Simulation summary

Calculations on a cubic As1 B4 P3(100) slab [#215] with r2SCAN yield a surface energy of 2.33 J/m2. With r²SCAN+rVV10, we obtain for a cubic Au1 Hf2 Re1(111) slab [#225] a surface energy of 2.31 J/m2. Calculations on a tetragonal Ir3 Si1(103) slab [#140] with r2SCAN yield a surface energy of 2.75 J/m2. With r²SCAN+rVV10, we obtain for a hexagonal Cu2 Si1 Sr1(0001) slab [#194] a surface energy of 1.09 J/m2. Calculations on the (100) surface of LiPt2Al [Fm-3m] with r²SCAN+rVV10 yield a surface energy of 1.95 J/m2. Calculations on the (100) surface of cubic TlS (thallium monosulfide) [#225] with PBE yield a surface energy of 0.16 J/m2. Calculations on the (112) surface of ThRhGe3 [I4mm] with r²SCAN+rVV10 yield a surface energy of 1.22 J/m2. With r²SCAN+rVV10, we obtain for a trigonal As2 Hg1 O6(10-10) slab [#162] a surface energy of 1.01 J/m2.